First-principles data

O2 Si1 (space group C222₁, orthorhombic), (001) biaxial strain, ε = +2%; rSCAN; theoretical band-gap energy: 6.25 eV; vs measured: unstrained O2 Si1 (quartz, P3121): band gap 9.0 eV (approximate)